r2SCAN+rVV10 gives the reaction WCl5 → WCl4* + Cl* (dissociative adsorption) on bare W(110) surface (1.13 nm² simulation cell) a Bader charge of the reacting Cl atom at the transition state of -0.61 e.